[HSE06] Mg₃Ga₂O₆ in R3m, #160, neutral Mg vacancy (site 1 of 3), calculated in a cell of 33 atoms: calculated largest energy gap near the Fermi level = 2.087 eV, calculated HOMO-LUMO energy gap ΔEHL = 0.000 eV, total spin magnetic moment of the cell = 2 μ_B, maximum atom-resolved spin moment = 0.736 μ_B